crystal  space group  functional  result
tetragonal TiCs$_{2}$I$_{5}$  I4mm  r2SCAN+U+rVV10  Bader volume averaged over Cs sites 41.1 Å3; Bader volume averaged over Ti sites 12.6 Å3; Bader volume averaged over I sites 52.2 Å3
cubic Al$_{4}$Ni$_{4}$La$_{3}$  I$\bar{4}$3m  DFT-r2SCAN  Bader volume averaged over La sites 23.3 Å3; Bader volume averaged over Ni sites 20.9 Å3; Bader volume averaged over Al sites 14.5 Å3
cubic Mg$_{2}$Ca$_{6}$P  Fm$\bar{3}$m  DFT-r2SCAN  Bader volume averaged over Ca sites 20.5 Å3; Bader volume averaged over Mg sites 71.1 Å3; Bader volume averaged over P sites 40.8 Å3
rhombohedral SnAg$_{3}$Ca$_{4}$  R$\bar{3}$m  DFT-r2SCAN  Bader volume averaged over Ca sites 15.1 Å3; Bader volume averaged over Ag sites 34.2 Å3; Bader volume averaged over Sn sites 43.6 Å3
tetragonal PtNbTa$_{2}$  P4$_{2}$/mmc  DFT-r2SCAN  Bader volume averaged over Ta sites 15.6 Å3; Bader volume averaged over Nb sites 14.9 Å3; Bader volume averaged over Pt sites 22.9 Å3
monoclinic RbP$_{2}$Po  P2$_{1}$/m  r2SCAN+rVV10  Bader volume averaged over Rb sites 28.2 Å3; Bader volume averaged over P sites 23.0 Å3; Bader volume averaged over Po sites 50.1 Å3
Y2Al3  Immm  DFT-r2SCAN  Bader volume averaged over Y sites 18.3 Å3; Bader volume averaged over Al sites 25.8 Å3
cubic Fe$_{2}$Mo$_{4}$C  Fd$\bar{3}$m  DFT-r2SCAN  Bader volume averaged over Mo sites 14.5 Å3; Bader volume averaged over Fe sites 11.8 Å3; Bader volume averaged over C sites 9.7 Å3
hexagonal TaSnS$_{2}$  P$\bar{6}$m2  DFT-r2SCAN  Bader volume averaged over Sn sites 27.4 Å3; Bader volume averaged over Ta sites 13.1 Å3; Bader volume averaged over S sites 21.8 Å3
monoclinic Sn$_{3}$InSr$_{2}$  Cm  DFT-r2SCAN  Bader volume averaged over Sr sites 21.6 Å3; Bader volume averaged over In sites 32.4 Å3; Bader volume averaged over Sn sites 36.8 Å3
D019 MgCd3  P63/mmc  DFT-r2SCAN  Bader volume averaged over Mg sites 7.2 Å3; Bader volume averaged over Cd sites 25.6 Å3
SrLaCuSe2S  Cmcm  r2SCAN+rVV10  Bader volume averaged over Sr sites 19.4 Å3; Bader volume averaged over La sites 20.7 Å3; Bader volume averaged over Cu sites 14.8 Å3; Bader volume averaged over Se sites 33.2 Å3; Bader volume averaged over S sites 27.5 Å3
monoclinic CaSr$_{3}$I$_{2}$Br$_{6}$  C2/m  r2SCAN+rVV10  Bader volume averaged over Sr sites 19.9 Å3; Bader volume averaged over Ca sites 14.1 Å3; Bader volume averaged over I sites 56.1 Å3; Bader volume averaged over Br sites 44.8 Å3
BaPt3Ge2  C2/m  DFT-r2SCAN  Bader volume averaged over Ba sites 22.7 Å3; Bader volume averaged over Pt sites 21.3 Å3; Bader volume averaged over Ge sites 15.2 Å3
Y6TcO12  R-3  DFT-r2SCAN  Bader volume averaged over Y sites 12.4 Å3; Bader volume averaged over Tc sites 9.2 Å3; Bader volume averaged over O sites 14.3 Å3
monoclinic Pt$_{5}$Ge  C2/m  DFT-r2SCAN  Bader volume averaged over Pt sites 16.3 Å3; Bader volume averaged over Ge sites 10.7 Å3